Computed values

Mo (Im-3m), ordered substitutional alloy with Ir occupying 1/16 of the Mo sites, charge-neutral Mo15Ir cell with Pm-3m symmetry / r2SCAN (remark: good to about 1 Å³) / volume change per Ir atom (from the pure host): -1.4 Å³